crystal, space group, theory, remark, result
NaSrFeF6, "P2_12_12_1, #19", r²SCAN+U, the magnetic order is undecided, max. atomic moment 4.08 μ_B; saturation magnetisation μ_0M_s 0.45 T; energy advantage of parallel spin alignment over the best alternative arrangement 0.0 meV per magnetic atom
SrCuSi, "P-6m2, #187", DFT (r2SCAN), -, magnetic moment per atom 0.00 μB/atom